When Ti2Ru3As2 [R3m] (temperature: 300) is calculated with Boltzmann equation in PET-MAD (on a structure that the potential relaxed and DFT didn't), the mean lattice thermal conductivity at 300 K by the Boltzmann equation in a learned potential is 9.60 W/(m K), the lattice thermal conductivity in its best direction at 300 K by the Boltzmann equation in a learned potential is 10.40 W/(m K), the lattice thermal conductivity in its worst direction at 300 K by the Boltzmann equation in a learned potential is 8.00 W/(m K), the ratio of the best direction's lattice thermal conductivity to the worst's at 300 K by the Boltzmann equation in a learned potential is 1.30, the mean lattice thermal conductivity with one isotope of each element at 300 K by the Boltzmann equation in a learned potential is 10.10 W/(m K) and the mean width of the phonons, as a share of their frequency, at 300 K by the Boltzmann equation in a learned potential is 0.6 %.
We ran Boltzmann equation in PET-MAD, on a structure that the potential relaxed and DFT didn't on ordered Hf0.5Ti0.5S3 [P21/m] (temperature: 300) and found that its mean lattice thermal conductivity at 300 K by the Boltzmann equation in a learned potential is 7.72 W/(m K), its lattice thermal conductivity in its best direction at 300 K by the Boltzmann equation in a learned potential is 15.14 W/(m K), its lattice thermal conductivity in its worst direction at 300 K by the Boltzmann equation in a learned potential is 0.70 W/(m K), its ratio of the best direction's lattice thermal conductivity to the worst's at 300 K by the Boltzmann equation in a learned potential is 21.51, its mean lattice thermal conductivity with one isotope of each element at 300 K by the Boltzmann equation in a learned potential is 7.79 W/(m K) and its mean width of the phonons, as a share of their frequency, at 300 K by the Boltzmann equation in a learned potential is 2.2 %.